* HfTiS4 (space group P2/m), sheet, 1 layer: GGA-PBEsol computed minimum direct band gap 0.360 eV
* ZrTi2N3 (space group P-3m1), Ta substituting for Zr, 1 in 4: GGA-PBEsol electronic density of states near the Fermi level (within about 0.4 eV) 0.395 states/eV per atom
* 3C-silicon carbide, (110) surface plane, hydrogen-terminated film, 4.7 Å thick: RPBE CBM depth below vacuum 2.25 eV
* fluorite-type cobalt disilicide, (111) surface plane, slab thickness = 9.3 Å: GGA-PBEsol electronic density of states near the Fermi level (within about 0.2 eV) 0.689 states/eV per atom
* Ti5CN4 (space group R-3m), Zr_Ti center (site 1 of 3), 20% Zr substitution: GGA-PBEsol lattice parameter along the a axis 3.039 Å, unit-cell edge length c 37.26 Å, average bond length at the dopant site (6 nearest neighbors) 2.232 Å, relative change in volume per atom 5.431 %
* hexagonal WSi2 (space group P6222), Mn substituting for W, 1 in 9: r²SCAN lattice parameter along the a axis 4.570 Å, unit-cell edge length c 6.568 Å, average bond length at the dopant site (10 nearest neighbors) 2.570 Å, relative change in volume per atom -0.899 %
* GaAlAsSb (space group Pm), neutral Al vacancy (site 2 of 4), 32-atom cell: GGA-PBEsol avg. 1NN radial relaxation around the defect (+ outward, − inward) -0.328 Å, maximum host-atom displacement Δr_max 0.376 Å
* Ba-Ga-Sn compound BaGa4Sn (space group P3m1), (11-20) surface plane, slab thickness = 4.8 Å: r²SCAN (remark: doubtful: it includes the strain energy of another functional's geometry) surface formation energy 0.43 J/m2
* SiGe3O8 (space group C2), neutral Ge_i center, simulation box of 24 atoms: HSE06@PBE computed widest band gap in the vicinity of the Fermi level 3.762 eV, computed highest occupied to lowest unoccupied eigenvalue gap 3.762 eV
* TaTiO4 (tantalum titanium oxide) (space group Cmmm), (010) surface plane, slab thickness = 6.8 Å: DFT-LDA (remark: doubtful) electronic density of states near the Fermi level (within about 0.2 eV) 0.446 states/eV per atom, spin polarisation near the Fermi level 43.08 %
* Al2PAs (space group P-4m2), (100) surface plane, slab thickness = 6.0 Å: GGA-PBE average nearest-neighbour interatomic distance 2.405 Å, vertical distance between the film's topmost and bottommost nuclei 4.510 Å, shortest interatomic distance 2.356 Å
* LaNO4 (space group I41/amd): GGA-PBE atomic volume 12.6 Å³ per atom
* TaWS2Se2 (space group P3m1), neutral V_Se center (next to 3 W), pure-element reservoirs, 24-atom supercell: PBE+D3(BJ) defect formation enthalpy ΔH_f 3.39 eV
* Ag4Br3Cl (space group Pm-3m): DFT-LDA ΔE_mix vs. Fm-3m AgCl and Fm-3m AgBr 6.889 meV per atom
* ScSbSe2Te, sheet: GGA-PBE (remark: doubtful) VBM depth below vacuum 4.62 eV
* IrPtSi2 (iridium platinum silicide) (space group P2_1/m): GGA-PBE lattice parameter along the a axis 5.473 Å, b lattice parameter 3.580 Å, unit-cell edge length c 6.095 Å, volumetric mass density 12.34 g/cc, average nearest-neighbour interatomic distance 2.423 Å, conventional unit cell angle β 90.65 degrees
* InAlN2 (indium aluminum nitride) (space group I-42d), (110) surface plane, slab thickness = 5.0 Å: PBE0@PBE CBM depth below vacuum 3.85 eV
* Mo4S7Se (space group P3m1), neutral V_Mo center (site 1 of 4), pure-element reservoirs, 48-atom supercell: r²SCAN (remark: doubtful: it includes the strain energy of another functional's geometry) defect formation enthalpy ΔH_f 7.01 eV
* PdNiSi2 (space group Pmn21), (010) surface, 16.1 Å film: vdW-DF electron work function 4.78 eV
* Mg2H2O3 (space group P-3m1), 2D sheet, 1L: rev-vdW-DF2 energy of cleavage 0.39 J/m2
* Th-Cd compound ThCd3 (space group P6_3/mmc), (0001) surface plane, slab thickness = 4.9 Å: r²SCAN+SOC computed band gap 0.00 eV
* nickel (Ni) (space group Fm-3m): DFT-LDA electronic density of states near the Fermi level (within about 0.4 eV) 1.550 states/eV per atom, spin polarisation near the Fermi level -58.62 %, highest spin magnetic moment among all atomic sites 0.610 μ_B [expt.: ordered moment = 0.6 μB (fcc, for Ni, 0 K, neutron diffraction)]
* TiSnS4 (titanium tin sulfide) (space group F222): GGA-PBE atomic volume 24.4 Å³ per atom
* yttrium diboride (YB2), (11-20) thin film, ~12 Å thick, outermost Y replaced by Lu: PBE+rVV10L electronic density of states near the Fermi level (within about 0.2 eV) 0.362 states/eV per atom
* Hg2ZnSTe2 (space group Imm2), (010) surface, 8.8 Å film: RPBE VBM depth below vacuum 4.74 eV
* SnGe2SSe2 (space group P3m1), neutral Se_S center, pure-element reservoirs, 24-atom supercell: LAK (remark: doubtful: it includes the strain energy of another functional's geometry) defect formation enthalpy ΔH_f 0.43 eV
* Zr3CN2 (space group I4/mmm), neutral V_Zr center (next to 1 C and 5 N), simulation box of 30 atoms: r²SCAN avg. 1NN radial relaxation around the defect (+ outward, − inward) 0.140 Å, maximum host-atom displacement Δr_max 0.146 Å
* Ta2W2GeSi7 (space group Cm), neutral V_Si center (site 3 of 7), pure-element reservoirs, 36-atom supercell: PET-OMat-S (machine-learned potential) defect formation enthalpy ΔH_f 2.22 eV
* VNiP (vanadium nickel phosphide) (space group F-43m), (110) surface plane, slab thickness = 5.7 Å: GGA-PBEsol surface formation energy 1.58 J/m2
* InAlP2 (indium aluminum phosphide) (space group P3m1), neutral V_Al center, simulation box of 36 atoms: B3LYP (remark: doubtful) total magnetization of the cell 1 μ_B
* K3TaO8 (potassium tantalum oxide) (space group I-42m), Rb at the K position (8-fold site), sublattice concentration 1/6: r²SCAN (remark: doubtful: it includes the strain energy of another functional's geometry) substitution energy E_sub 0.09 eV
* In4GaP5 (indium gallium phosphide) (space group Imm2), (100) surface plane, slab thickness = 6.1 Å: GGA-PBE VBM depth below vacuum 5.10 eV